First-principles data

Hf-Ni-Cu compound Hf3NiCu2 (No. 65) by r²SCAN => Drude plasma energy ħΩ_p 4.22 eV, RMS Fermi velocity 3.32 ×10⁵ m/s, electrical resistivity times electron MFP 10.1 ×10⁻¹⁶ Ω m², min. plasma freq. 4.14 eV, max. plasma freq. 4.34 eV, figure of merit ρλ along the optimal transport axis 9.53 ×10⁻¹⁶ Ω m²
titanium rhodium arsenide Ti6RhAs2 (No. 189) by r²SCAN => Drude plasma energy ħΩ_p 3.26 eV, RMS Fermi velocity 2.92 ×10⁵ m/s, electrical resistivity times electron MFP 14.0 ×10⁻¹⁶ Ω m², min. plasma freq. 2.16 eV, max. plasma freq. 4.75 eV, figure of merit ρλ along the optimal transport axis 6.80 ×10⁻¹⁶ Ω m²
RhPt2Zn (P4/mmm) by r²SCAN => Drude plasma energy ħΩ_p 6.46 eV, RMS Fermi velocity 5.69 ×10⁵ m/s, electrical resistivity times electron MFP 7.36 ×10⁻¹⁶ Ω m², min. plasma freq. 6.16 eV, max. plasma freq. 6.60 eV, figure of merit ρλ along the optimal transport axis 7.23 ×10⁻¹⁶ Ω m²
Sc6GeS5 (C2/m) by r²SCAN => Drude plasma energy ħΩ_p 4.81 eV, RMS Fermi velocity 5.98 ×10⁵ m/s, electrical resistivity times electron MFP 13.5 ×10⁻¹⁶ Ω m², min. plasma freq. 4.66 eV, max. plasma freq. 5.01 eV, figure of merit ρλ along the optimal transport axis 12.6 ×10⁻¹⁶ Ω m²
Y-Fe compound Y5Fe (No. 12) by r²SCAN => Drude plasma energy ħΩ_p 2.02 eV, RMS Fermi velocity 2.43 ×10⁵ m/s, electrical resistivity times electron MFP 30.6 ×10⁻¹⁶ Ω m², min. plasma freq. 1.44 eV, max. plasma freq. 2.43 eV, figure of merit ρλ along the optimal transport axis 21.6 ×10⁻¹⁶ Ω m²
niobium nickel phosphide NbNi4P16 (No. 15) by r²SCAN => Drude plasma energy ħΩ_p 1.64 eV, RMS Fermi velocity 2.27 ×10⁵ m/s, electrical resistivity times electron MFP 45.2 ×10⁻¹⁶ Ω m², min. plasma freq. 1.23 eV, max. plasma freq. 2.00 eV, figure of merit ρλ along the optimal transport axis 33.2 ×10⁻¹⁶ Ω m²
Ca-Y-Ag compound CaYAg2 (No. 123) by r²SCAN => Drude plasma energy ħΩ_p 5.00 eV, RMS Fermi velocity 5.82 ×10⁵ m/s, electrical resistivity times electron MFP 12.4 ×10⁻¹⁶ Ω m², min. plasma freq. 4.64 eV, max. plasma freq. 5.16 eV, figure of merit ρλ along the optimal transport axis 11.9 ×10⁻¹⁶ Ω m²
Ti-Nb-Zn compound TiNb2Zn (No. 99) by r²SCAN => Drude plasma energy ħΩ_p 3.86 eV, RMS Fermi velocity 3.54 ×10⁵ m/s, electrical resistivity times electron MFP 12.7 ×10⁻¹⁶ Ω m², min. plasma freq. 3.05 eV, max. plasma freq. 4.21 eV, figure of merit ρλ along the optimal transport axis 10.4 ×10⁻¹⁶ Ω m²